{"compound": "tetragonal FePt6Ag", "space_group": "P4/mmm, #123", "method": "SevenNet-l3i5 (machine-learned potential)", "lowest optical phonon at the zone centre (negative if imaginary) [cm⁻¹]": 71.99}
{"compound": "Sc5RhPd4", "space_group": "P4/mmm", "system": "+1% biaxial strain in the (100) plane", "method": "MACE-MPA-0 (machine-learned potential)", "energy relative to the unstrained cell [meV/atom]": 1.427, "mean in-plane stress, positive in tension [GPa]": 1.274}
{"compound": "rhombohedral LaZrN2", "space_group": "R-3m, #166", "system": "+2.25% biaxial strain in (0001), no Poisson relaxation", "method": "WC", "density of states within about 0.2 eV of the Fermi level [states/eV per atom]": 0.282, "mean Fermi velocity [10⁵ m/s]": 7.121}
{"compound": "tetragonal Sn2Si5C", "space_group": "I-4, #82", "method": "PBEsol", "remark": "doubtful: the gap is so narrow that the bands may be inverted", "electron effective mass [m_e]": 0.24}